DFT results

ordered Hg₀.₅Zn₀.₅Se (Pna2₁) / HSE06 / net magnetization 0.0 μ_B/atom